Calculated properties

r2SCAN+rVV10 run on a shorted capacitor of polar (Pca21) Hf0.5Zr0.5O2 (001) between Ti-ended TiN(111) electrodes, 8 cation planes thick, ordered alloy, rock-salt TiN strained to fit the film, abrupt single-domain model, polarization counted from cubic fluorite, with 1/2 O removed for each outermost cation at its top interface, polarized toward the top interface, at the interface that the polarization points toward (remark: not checked against measurements; the film became distorted at an interface; the film reconstructed here) finished: interfacial Hf–Ti contact density (Hf in the film, Ti in the electrode) = 12.6 per nm², shortest Hf(film)–Ti(electrode) distance = 2.89 Å, average Hf(film)–Ti(electrode) contact distance = 3.21 Å